Computed values

Within PBEsol on HSE06 geometries, the In-Cu pair (In_Hf–Cu_i) in monoclinic HfO2 (P21/c, No. 14) (charge +1, spin 1/2, about C1 symmetry, nucleus: O with 1 Cu at 1.91 Å, 2 Hf at 2.09 to 2.18 Å and 1 In at 2.24 Å, 1.91 Å from the atom with the most spin) is found to have an isotropic ¹⁷O HFCC of -36.3 MHz, an anisotropic part b of the ¹⁷O hyperfine interaction (A∥ = a_iso + 2b) of -17.5 MHz, a ¹⁷O NQCC of -3.48 MHz and a net spin within the atom's Voronoi cell of 0.106 electrons.
F on O's site next to Sr on Hf's site in HfZrO4 (Pc) (polar orthorhombic phase, Hf and Zr in alternate (001) planes, charge 0, spin 1/2, on the O site with 2 Hf and 1 Zr at a mean 2.11 Å, about C1 symmetry, nucleus: O with 1 Hf at 2.01 Å, 1 Zr at 2.14 Å, 1 O at 2.26 Å and 1 Sr at 2.52 Å, 2.26 Å from the atom with the most spin) was studied in DD-PBE0 on HSE06 geometries (remark: this charge is never the stable one; the defect's images may have set the spin's place), where its isotropic ¹⁷O HFCC equals -45.6 MHz, its anisotropic part b of the ¹⁷O hyperfine interaction (A∥ = a_iso + 2b) equals -72.2 MHz, its ¹⁷O NQCC equals -7.34 MHz and its net spin within the atom's Voronoi cell equals 0.455 electrons.